{"formula": "MgCd4S2Te3", "sg": "R3m", "case": "Zn substituting for Cd (site 3 of 4), 25% Zn", "xc": "HSE06", "lattice constant a [Å]": 4.363, "lattice parameter c [Å]": 53.88, "⟨d_NN⟩ (dopant site, 4-fold coordination) [Å]": 2.598, "relative change in volume per atom [%]": -3.720}
{"formula": "GeSSe", "sg": "P21/c", "xc": "HSE06+D3", "lattice constant a [Å]": 6.511, "b lattice parameter [Å]": 8.499, "lattice parameter c [Å]": 6.051, "ρ [g/cm³]": 3.716, "nearest-neighbor distance averaged over all atoms [Å]": 2.265, "conventional-cell β [deg]": 101.4, "experimental value": "GeSSe (α): density 4 g/cm³"}
{"formula": "Pb₄SSe₃", "sg": "No. 25", "xc": "r²SCAN+rVV10", "lattice constant a [Å]": 4.302, "b lattice parameter [Å]": 8.606, "lattice parameter c [Å]": 6.120}
{"formula": "MgCdS₂", "sg": "No. 59", "xc": "HSE06", "lattice constant a [Å]": 3.770, "b lattice parameter [Å]": 5.325, "lattice parameter c [Å]": 7.564, "ρ [g/cm³]": 4.392, "nearest-neighbor distance averaged over all atoms [Å]": 2.623, "shortest interatomic distance [Å]": 2.597}
{"formula": "chalcopyrite silver indium telluride", "case": "Gd-on-Ag substitution (Gd_Ag), 1 out of 8", "xc": "PBEsol", "lattice constant a [Å]": 6.547, "lattice parameter c [Å]": 12.77, "⟨d_NN⟩ (dopant site, 4-fold coordination) [Å]": 2.991, "relative change in volume per atom [%]": 3.439}
{"formula": "SrRuIr2Ga4", "sg": "R-3m", "case": "Na substituting for Sr, 1 in 4", "xc": "r²SCAN", "lattice constant a [Å]": 4.198, "lattice parameter c [Å]": 27.61, "⟨d_NN⟩ (dopant site, 6-fold coordination) [Å]": 3.139, "relative change in volume per atom [%]": -0.697}
{"formula": "RuPtAl₄", "sg": "No. 166", "xc": "r²SCAN", "lattice constant a [Å]": 4.138, "lattice parameter c [Å]": 20.46}
{"formula": "PdCu3", "sg": "P63/mmc", "xc": "r²SCAN", "lattice constant a [Å]": 5.205, "lattice parameter c [Å]": 4.222, "ρ [g/cm³]": 9.960, "nearest-neighbor distance averaged over all atoms [Å]": 2.559, "shortest interatomic distance [Å]": 2.545}
{"formula": "In₃GaSe₂S₂", "sg": "No. 6", "case": "P-on-S substitution (P_S) (site 1 of 4), 1 out of 8", "xc": "r²SCAN+D3(BJ)", "lattice constant a [Å]": 6.756, "b lattice parameter [Å]": 3.896, "lattice parameter c [Å]": 16.12, "⟨d_NN⟩ (dopant site, 3-fold coordination) [Å]": 2.445, "relative change in volume per atom [%]": -0.616}
{"formula": "La₈As₃P₃N", "sg": "No. 166", "case": "O-on-P substitution (O_P), 1 out of 6", "xc": "r²SCAN", "lattice constant a [Å]": 8.466, "lattice parameter c [Å]": 20.84, "⟨d_NN⟩ (dopant site, 6-fold coordination) [Å]": 2.960, "relative change in volume per atom [%]": -1.942}
{"formula": "Hf₁₀In₃Sb₃", "sg": "No. 189", "case": "Ga-on-In substitution (Ga_In), 1 out of 6", "xc": "r²SCAN", "lattice constant a [Å]": 8.371, "lattice parameter c [Å]": 5.689, "⟨d_NN⟩ (dopant site, 11-fold coordination) [Å]": 2.983, "relative change in volume per atom [%]": -0.938}
{"formula": "Y2Sc3In2N7", "sg": "R3m", "case": "Hf substituting for Sc (site 3 of 3), 1 in 9", "xc": "r²SCAN", "lattice constant a [Å]": 3.309, "lattice parameter c [Å]": 56.03, "⟨d_NN⟩ (dopant site, 6-fold coordination) [Å]": 2.243, "relative change in volume per atom [%]": 0.008}